Calculated properties

MoSi2 (I4/mmm), F migration by the interstitial mechanism, in the fastest direction, within the (001) plane, under 1 bar each of HF and H2, as if the solution stayed dilute and no compound formed | PBEsol + harmonic transition-state theory on rescaled r2SCAN geometries and vibrations (remark: not checked against measurements) | log10 of the permeability in atoms/(m s) (100 °C) -58.4 | log10 of the permeability in atoms/(m s) (400 °C) -24.4 | log10 of the permeability in atoms/(m s) (800 °C) -8.5
cubic TiC (titanium carbide) (Fm3̄m), Pᵢ diffusion, P on the C sublattice in equilibrium, displaced C ejected, ambient 1 bar PH₃ plus 1 bar H₂, dilute-limit, compound formation neglected | r2SCAN+rVV10 + harmonic transition-state theory on rescaled r2SCAN geometries and vibrations (remark: not checked against measurements; the lowest interstitial has a host atom off its site, which may take a high barrier to reach; in the undisturbed crystal it would dissolve less, bind to vacancies more strongly and perhaps move faster; a lower path may have been missed; reaching this path from the most stable site may cost more) | log10 of the permeability in atoms/(m s) (100 °C) -77.8 | log10 of the permeability in atoms/(m s) (400 °C) -32.8 | log10 of the permeability in atoms/(m s) (800 °C) -11.8
cubic intermetallic RhAl (Pm3̄m), Sᵢ diffusion, in 1 bar H₂S + 1 bar H₂, dilute limit assumed, compound phases excluded | r2SCAN+rVV10 + harmonic transition-state theory on rescaled r2SCAN geometries and vibrations (remark: not checked against measurements; the small cell strains the interstitial, raising its energy; the small cell strains the saddle, raising its energy) | log10 of the permeability in atoms/(m s) (100 °C) -67.4 | log10 of the permeability in atoms/(m s) (400 °C) -28.5 | log10 of the permeability in atoms/(m s) (800 °C) -10.4
hexagonal Pd₂Si (palladium silicide) (P6̄2m), Bᵢ diffusion, direction of maximum diffusivity, only weakly anisotropic, in 1 bar B₂H₆ + 1 bar H₂, extrapolated from the dilute limit ignoring compound formation | r2SCAN + harmonic transition-state theory (remark: not checked against measurements) | log10 of the permeability in atoms/(m s) (100 °C) -1.7